Computed values

WHfO4 in #4, +2.4% uniaxial strain along [100]
functional: LAK
theoretical band gap: 0.00 eV